Q: What does optB88-vdW//rev-vdW-DF2 give for the reaction Al(EtCp)(CH3)2* → Al(CH3)2* + (EtCp)* on Al-terminated NiAl(100) (remark: this method puts whole depositions too far uphill; an adsorbate's ring lies on the surface, and has nearly left its metal)?
A: The reaction energy (each species adsorbed separately) is -0.57 eV.

Q: What does DFT (PBEsol) give for Ag at the Mo(110)/Si-terminated 3C-SiC(111) coincidence interface (one solute atom per 0.84 nm², matched at 6:5 surface cells, rotated by 19.5°, SiC strained by 2.3% and 0.2%) (remark: the same calculation in r2SCAN missed its lab check; an idealized interface, with no sites tried inside the SiC)?
A: The Rice-Wang change in the work of separation per solute atom (negative if embrittling) (solute on the Mo fracture surface) is -1.16 eV.